Simulation summary

According to r²SCAN, Ru at the Σ9 (221)[1-10] symmetric tilt grain boundary in bcc Mo (substituting on the most compressed Mo site, one solute atom per 0.89 nm²) (remark: this method missed its lab check) has an energy of the segregated solute minus that of the solute on a substitutional site in bulk Mo of -1.43 eV.